DFT results

## an extra Bi atom in amorphous NbN, relaxed from the largest voids, mean over sites
DFT-r2SCAN results
remark: a learned potential made the glass
Bi Bader charge in the transition state for the lowest-barrier migration hop: -0.11 e
atoms-in-molecules (AIM) volume of Bi at the saddle of the easiest diffusion jump: 24.7 Å^3
atomic magnetic moment of Bi at the saddle of the minimum-barrier hop: 0 μB
nearest-neighbour distance of Bi at the saddle point of the lowest-barrier hop: 2.48 Å

## Mo2C (space group Pbcn), Bi on Mo's site
DFT-r2SCAN results
QTAIM atomic charge q(Bi): 0.47 e
local magnetic moment on Bi: 0 μB
Ω$_{rel}$: 9.6 Å^3
minimum Bi-C distance: 2.35 Å
minimum Bi-Mo distance: 2.84 Å

## TiN (titanium(III) nitride) (space group Fm$\bar{3}$m), bismuth diffusion via vacancies, substituting for Ti, as a complex with a vacant Ti site
DFT-r2SCAN results
Bader charge on Bi in the most stable configuration: 1.69 e
μ(Bi) in the lowest-energy state: 0 μB
relaxation volume in the lowest-energy state: 11.2 Å^3
shortest Bi-N distance in the lowest-energy state: 2.18 Å